ZrCuSi2 [#129]
functional: DFT (r2SCAN)
mean Bader charge (Zr): 1.49 e
mean Bader charge (Cu): -0.28 e
mean Bader charge (Si): -0.61 e

Sc4HfCo5 [#123]
functional: DFT (r2SCAN)
mean Bader charge (Sc): 1.43 e
mean Bader charge (Hf): 1.36 e
mean Bader charge (Co): -1.42 e

RbPd2Te3 [R-3m]
functional: r2SCAN+rVV10
mean Bader charge (Rb): 0.79 e
mean Bader charge (Pd): -0.19 e
mean Bader charge (Te): -0.14 e

HgC3NH4Br2 [#2]
functional: r2SCAN+rVV10
mean Bader charge (N): -1.30 e
mean Bader charge (H): 0.07 e
mean Bader charge (Hg): 0.76 e
mean Bader charge (C): 0.36 e
mean Bader charge (Br): -0.41 e

Ti2Pt2GeSi [#6]
functional: DFT (r2SCAN)
mean Bader charge (Ti): 1.59 e
mean Bader charge (Pt): -1.79 e
mean Bader charge (Ge): 0.02 e
mean Bader charge (Si): 0.38 e

A-site-ordered perovskite YCu3Mn4O12
functional: r2SCAN+U
mean Bader charge (Y): 2.25 e
mean Bader charge (Cu): 1.21 e
mean Bader charge (Mn): 1.97 e
mean Bader charge (O): -1.15 e

CeNi2As2 [P4/nmm]
functional: DFT (r2SCAN)
mean Bader charge (Ce): 1.55 e
mean Bader charge (Ni): -0.15 e
mean Bader charge (As): -0.63 e

Sc5Mg2Ir2Au [P4/mbm]
functional: DFT (r2SCAN)
mean Bader charge (Sc): 1.42 e
mean Bader charge (Mg): 0.73 e
mean Bader charge (Ir): -3.19 e
mean Bader charge (Au): -2.17 e

Ca3Cu4Ge4 [#71]
functional: DFT (r2SCAN)
mean Bader charge (Ca): 1.41 e
mean Bader charge (Cu): -0.32 e
mean Bader charge (Ge): -0.74 e

Sr2WO5 [Cmcm]
functional: DFT (r2SCAN)
mean Bader charge (Sr): 1.62 e
mean Bader charge (W): 3.16 e
mean Bader charge (O): -1.28 e

V6C2N [#162]
functional: DFT (r2SCAN)
mean Bader charge (V): 0.94 e
mean Bader charge (C): -1.90 e
mean Bader charge (N): -1.83 e

Y5Sc4Al4 [C2/m]
functional: DFT (r2SCAN)
mean Bader charge (Y): 1.19 e
mean Bader charge (Sc): 1.00 e
mean Bader charge (Al): -2.49 e

CrPt6Zn [#123]
functional: DFT (r2SCAN)
mean Bader charge (Cr): 1.21 e
mean Bader charge (Pt): -0.33 e
mean Bader charge (Zn): 0.79 e

Mn7GeN2 [P4/mmm]
functional: DFT (r2SCAN)
mean Bader charge (Mn): 0.61 e
mean Bader charge (Ge): -0.96 e
mean Bader charge (N): -1.66 e

PtCuZn [Imm2]
functional: DFT (r2SCAN)
mean Bader charge (Pt): -0.75 e
mean Bader charge (Cu): 0.22 e
mean Bader charge (Zn): 0.53 e

BaBi2O4 [#12]
functional: r2SCAN+rVV10
mean Bader charge (Ba): 1.60 e
mean Bader charge (Bi): 1.75 e
mean Bader charge (O): -1.27 e